Simulation summary

At the PBEsol on HSE06 geometries level, the Ni_Zr defect in monoclinic zirconium dioxide (charge +1, spin 1/2, about C1 symmetry, nucleus: Zr with 7 O at 2.04 to 2.42 Å, 2.42 Å from the atom with the most spin) (remark: hardly checked against measurements for such a metal; a lower, rearranged state exists; the isotropic part lacks core polarization) shows a b(⁹¹Zr) (axial hf coupling, A∥ = a + 2b) of 0.17 MHz.
According to r2SCAN on HSE06 geometries, the (W_Hf + Zr_Hf) complex in monoclinic hafnia (space group P2_1/c) (charge +1, spin 1/2, about C1 symmetry, nucleus: Zr with 7 O at 2.04 to 2.29 Å, part of the defect, 3.45 Å from the atom with the most spin) (remark: hardly checked against measurements for such a metal; the isotropic part lacks core polarization; in a test radical the isotropic part was over 25% off the all-electron value) has a b(⁹¹Zr) (axial hf coupling, A∥ = a + 2b) of -0.19 MHz.
At the HSE06 hybrid DFT level, the (Ti_Hf + Y_Hf) complex in HfZrO4 (HZO) (space group Pc) (polar orthorhombic phase, Hf and Zr in alternate (001) planes, charge 0, spin 1/2, about C1 symmetry, nucleus: Zr with 7 O at 2.03 to 2.25 Å, 3.18 Å from the atom with the most spin) (remark: hardly checked against measurements for such a metal; a lower, rearranged state exists; the isotropic part lacks core polarization) shows a b(⁹¹Zr) (axial hf coupling, A∥ = a + 2b) of -0.31 MHz.
At the r2SCAN on HSE06 geometries level, Be on Ga's site next to Zr on Ga's site in beta-Ga2O3 (space group C2/m) (charge +1, spin 1/2, on the Ga site with 4 O at a mean 1.84 Å and the Ga site with 6 O at a mean 2.00 Å, about C1 symmetry, nucleus: Zr with 6 O at 2.02 to 2.16 Å, part of the defect, 4.69 Å from the atom with the most spin) (remark: the isotropic part lacks core polarization; in a test radical the isotropic part was over 25% off the all-electron value) shows a b(⁹¹Zr) (axial hf coupling, A∥ = a + 2b) of -0.07 MHz.
At the HSE06 hybrid DFT level, the (Y_Zr + v_O) complex in zircon-type ZrSiO4 (charge 0, spin 1/2, about Cs symmetry, nucleus: Zr with 7 O at 2.08 to 2.25 Å, 3.14 Å from the atom with the most spin) (remark: this charge is never the stable one; the isotropic part lacks core polarization) shows a b(⁹¹Zr) (axial hf coupling, A∥ = a + 2b) of -2.72 MHz.
According to PBEsol on HSE06 geometries, the (F_O + Zr_Y) complex in cubic yttria (space group Ia-3) (charge +1, spin 1/2, on the Y site with 6 O at a mean 2.28 Å, about C1 symmetry, nucleus: Zr with 5 O at 2.06 to 2.25 Å, part of the defect and with the most spin) (remark: hardly checked against measurements for such a metal; the orbital term is left out, and may be large; the isotropic part lacks core polarization) has a b(⁹¹Zr) (axial hf coupling, A∥ = a + 2b) of -9.17 MHz.